formula, space group, method, remark, enthalpy of formation [eV atom⁻¹]
Pd3Te4, "C2/m, #12", r2SCAN+SOC, doubtful: it includes the strain energy of another functional's geometry, -0.34
PtSnZrS6, "Cm, #8", rev-vdW-DF2, -, -0.87